DFT (r2SCAN) gives NdFeSi3 in Fmm2 a volume of 16 Å³ per atom.
BEEF-vdW predicts that Ti2Bi5Se12 in C2/m has an energy of formation of -0.5 eV per atom.
DFT (r2SCAN) predicts that MgZn3SeSTe2 in Pm (remark: without LO-TO splitting) has a top optical phonon of 329 cm⁻¹.
mBEEF gives zinc-blende SiGe (uniaxially strained by +0.75% along [110]) an energy relative to the unstrained cell of 0.401 meV/atom and a uniaxial stress, positive in tension of 0.952 GPa.